{"formula": "amorphous Ga-Zn mixed oxide with a molar Ga-to-Zn ratio of 1:1", "case": "O atom (bonded to 1 Ga and 3 Zn; 3.70 Å from the defect) at interstitial H (charge +1; as a hydroxyl; nearest metals Ga at 2.3 Å, Zn at 2.4 Å, Zn at 2.5 Å, Ga at 2.7 Å and Ga at 2.8 Å)", "xc": "HSE06 on r²SCAN geometries", "remark": "such values missed their lab check; a learned potential made the glass", "¹⁷O quadrupolar coupling constant C_Q [MHz]": 1.18}